Calculated properties

PBE+D3(BJ) gives a two-dimensional crystal of Pb3SnO4 in Pm (1 ML) a ΔE_f of -1.09 eV atom⁻¹.

GGA-PBEsol gives a neutral O vacancy (next to 3 Mg and 1 Zn) in MgZnO2 in R3m (28-atom cell, from the pure elements) a formation energy E_f of 5.65 eV.

SevenNet-l3i5 (machine-learned potential) predicts that a Sb atom occupying a Se lattice site (site 2 of 2) in Mg2MnSe3 in C2/m (1/18 substitution) has a substitution energy of 2.40 eV.

HSE06@PBE gives the (11-20) surface of ordered Mg0.5Hg0.5Se in R3m (film 4.3 angstroms in thickness) a theoretical E_gap of 2.79 eV.

SCAN predicts that copper has a DOS within ~0.4 eV of E_F of 0.274 states/eV per atom.

r²SCAN gives ordered MoS0.75Se1.25 in P3m1 a theoretical maximum gap around the Fermi energy of 0.395 eV and a theoretical HOMO-LUMO gap of 0.395 eV.

GGA-PBE gives the (10-10) surface of TiTaC2 in R-3m (3.6 Å film) an electron work function of 3.72 eV.

MACE-MPA-0 (machine-learned potential) gives a neutral vacant Mo site (next to 3 S and 3 Se) in a sheet of Mo3S4Se2 (27-atom host supercell, chemical potentials taken from the elemental phases) a formation energy E_f of 4.57 eV.